First-principles data

RPBE gives C_i in bcc W at the asymmetric Σ75 GB (3 -4 0)/(2 -11 10), 52.2° (135 sites prescreened with a machine-learned potential, this one at rank 3 from the most stable, 0.66 solute atoms per square nanometre) (remark: not checked against measurements) a segregation energy from its most stable site in bulk W (negative if bound) of -2.35 eV.